DFT results

* antifluorite Rb₂S in No. 225, pressurized to 6 GPa: GGA-PBEsol VRH Poisson's ratio 0.426, longitudinal wave velocity of the polycrystalline aggregate 3.680 km/s, transverse acoustic velocity v_T in polycrystalline form 1.317 km/s, Debye temperature from elastic wave velocities 142.7 K